Computed values

PBEsol run on cubic CrFe4Rh (space group #216), +2.25% biaxial strain parallel to (001) (remark: doubtful) finished: net magnetic moment μ = 0.9 μB/atom
PBEsol run on trigonal MnNi3Ga2 (space group #164), spiral order, spins rotating in 120° steps finished: net magnetic moment μ = 0.0 μB/atom
LDA run on orthorhombic Rh5Ni (space group #65), in the Rh5Pt lattice finished: net magnetic moment μ = 0.0 μB/atom
PBEsol+SOC run on trigonal Ce2STeH2 (space group #164) finished: net magnetic moment μ = 0.3 μB/atom
r²SCAN run on monoclinic ZrTiMoO6 (space group #8), in the HfZrMoO6 lattice finished: net magnetic moment μ = 0.2 μB/atom
r²SCAN run on tetragonal NiCo6Ag (space group #123), at 6 GPa finished: net magnetic moment μ = 1.5 μB/atom
OFR2 run on cubic ZrIrCo4 (space group #216), uniaxially strained by +1.5% along [001] finished: net magnetic moment μ = 1.0 μB/atom
MS0 run on tetragonal NdOAt (space group #129) finished: net magnetic moment μ = 1.0 μB/atom